{"compound": "BaCaNH", "space_group": "P6₃mc", "method": "HSE06+BSE", "E_b (lowest direct exciton) [eV]": 0.445, "E_opt (first bright exciton) [eV]": 2.373, "lowest photon energy hν with α ≥ 10 μm⁻¹ [eV]": 2.282}